First-principles data

Formula	Space group	System	Functional	Remark	Result
an isolated pair of neutral Si and Ba atoms	-	lowest electronic state found, classical scattering by the repulsive part of the potential, by centre-of-mass energy	scalar-relativistic ωB97M-V	not checked against measurements	MTCS at 100 eV 4.66 Å²; MTCS at 300 eV 2.65 Å²; MTCS at 1000 eV 1.29 Å²; MTCS at 3000 eV 0.610 Å²
non-crystalline In–Ga–Zn oxide with [In]:[Ga]:[Zn] = 2:1:1	-	O atom (bonded to 2 In, 1 Ga and 1 Zn; 2.76 Å from the defect) at interstitial H (charge -1; as H on metal; nearest metals In at 1.8 Å, In at 2.3 Å, Zn at 2.4 Å, Zn at 3.0 Å and Zn at 3.1 Å)	LAK on r2SCAN geometries	such values missed their lab check; a learned potential made the glass; usually not the lowest form at this charge	¹⁷O quadrupolar coupling constant C_Q -3.10 MHz
non-crystalline In–Ga–Zn oxide with [In]:[Ga]:[Zn] = 1:3:2	-	Ga atom (with a share of the trapped electrons; neighbours O at 1.84, 1.88 and 1.92 Å; nearest metal In at 2.65 Å; 4.57 Å from the defect) at interstitial H (charge -1; as a hydroxyl; nearest metals Ga at 2.4 Å, Zn at 2.5 Å, Zn at 2.5 Å, Zn at 2.7 Å and Ga at 2.7 Å)	DFT (r2SCAN)	a learned potential made the glass; metals trap two of the electrons, and in HSE06 such forms are almost never as stable as charge +1; includes a lasting rearrangement of the glass	change in s-orbital occupation in the atomic sphere relative to the same atom in the defect-free structure 0.10
orthorhombic Ni<sub>2</sub>Si (nickel silicide)	Pnma	vacancy on the Ni sublattice (VNi), Ni 4c site with nearest-neighbor Si at 2.32 Å	PBEsol + dilute-defect thermodynamics	not checked against measurements	low-T effective defect formation energy, E<sub>f</sub>^eff, for the on-stoichiometry crystal 1.00 eV